Calculated properties

Compound; Symmetry; Theory; Calculated minimum direct energy gap [eV]
C8H6S2; P21/c; CAM-B3LYP; 6.329